1. ordered In0.5Ga0.5S in C2/c: B1WC calculated band gap 1.0 eV
2. In8Te5SeS2, 2D sheet: HSE06 hybrid DFT calculated band gap 2.0 eV
3. BaIr8P4 in I4/m, (110) surface, 7.3 Å film: HSEsol calculated band gap 0.0 eV
4. SrSn2Se3(110) surface in Pmc21, 11.3 Å thick layer: DFT (PBEsol) calculated band gap 0.6 eV
5. Ca4BiTe2I in I4/mmm: HSE06 hybrid DFT calculated band gap 1.7 eV
6. LaRhPF(100) surface in P4/nmm, 5.8 Å thick layer: r2SCAN meta-GGA calculated band gap 0.0 eV
7. BaCaMg4Bi4 in Cmmm: PBEsol+D3 calculated band gap 0.0 eV
8. Ba4Sr4SiGe3 in P-43m: TPSSh calculated band gap 0.5 eV
9. Ti3Mo3Ge2Si in P-62m, (10-10) surface, 6.0 Å film: DFT-LDA calculated band gap 0.0 eV
10. Hf5N4(101) surface in I4/m, 11.5 Å thick layer: HSE06 hybrid DFT calculated band gap 0.0 eV
11. Ti2Nb, (001) film, about 13 Å thick: DFT-LDA calculated band gap 0.0 eV
12. cubic K2GeF6(110) surface, 11.6 Å thick layer: r2SCAN meta-GGA calculated band gap 7.3 eV
13. Y3Sc2(001) surface in C2/c, 12.4 Å thick layer: HISS calculated band gap 0.0 eV
14. CuZrF6 in C2/m, (001) surface, 12.4 Å film: HSE06 hybrid DFT (remark: doubtful) calculated band gap 4.4 eV
15. KRbCd2F6 in Fm-3m: AM05 calculated band gap 3.0 eV
16. NbPtS2Se2 in Pm: HSE06+D3(BJ) calculated band gap 0.0 eV
17. LiB6C in Amm2: HSE12s calculated band gap 2.1 eV
18. KCaAs in P4/nmm: HSE03 calculated band gap 1.9 eV
19. W3Te4 in R-3: HSE06 hybrid DFT calculated band gap 0.0 eV
20. LaRu(11-20) surface in P63/mmc, 7.3 Å thick layer: HISS calculated band gap 0.0 eV
21. LiPoO2Br(001) surface in P21/m, 21.5 Å thick layer: r2SCAN meta-GGA calculated band gap 2.1 eV
22. VCu4Ru4 in I4/mmm: r2SCAN+D3(BJ)-ATM calculated band gap 0.0 eV
23. In2Se(10-10) surface in P-3m1, 10.5 Å thick layer: HSE06 hybrid DFT calculated band gap 0.0 eV
24. Ti2MoAl3, (100) film, about 8 Å thick (on the ordered crystal's own axes), with Ga for the outermost Al: DFT (PBEsol) calculated band gap 0.0 eV